At the VASP (HSE06 single points, Freysoldt) level, threefold-coordinated oxygen vacancy adjacent to Ti and Sr in HfO2 at Δμ(O) = −1 eV shows an adiabatic detrapping energy of the first captured electron of 2.09 eV, an E_rel (first electron) of 1.08 eV, a U (correlation energy) of 0.988 eV and a BE of 2.96 eV.